Computed values

the (100) Mg8Bi surface in I4/mmm, tetragonal (14.6 Å slab) was studied in LDA, where its average DOS within approximately ±0.2 eV of the Fermi level equals 0.413 states/eV per atom.